Simulation summary

Ca(SH)2 in Pnnm | HSE06 | calculated energy band gap: 4.5 eV